According to ωB97M(2)//PBE0-D3(BJ), the gas-phase reaction AlH2(OiPr) → AlH3 + Me2CO (remark: not checked against measurements) has a reaction enthalpy at 298 K of 185.7 kJ mol⁻¹.